Calculated properties

When PdAuBi$_8$ in No. 21 (-0.75% uniaxial strain along [010]) is calculated with DFT-PBEsol, the unit-cell parameter a is 6.657 Å, the b-axis lattice constant is 12.58 Å, the c is 6.731 Å, the mass density is 11.64 g/cc, the mean nearest-neighbour distance is 2.914 Å and the shortest Bi–X distance (X in the first shell) is 2.882 Å.